At the PBEsol level, O_Sb in GaSb (net charge -1, off-centre O in the optimised geometry) (remark: from a small supercell, whose images affect the defect strongly) shows an interatomic distance from O to each of its 2 nearest Ga among the neighbours of O and of its original site of 1.98 Å, an oxygen–gallium separation (3rd closest Ga atom neighbouring O or its initial position) of 2.01 Å and an oxygen–gallium separation for the 4th closest Ga in the combined coordination environment of O and its unrelaxed site of 3.40 Å.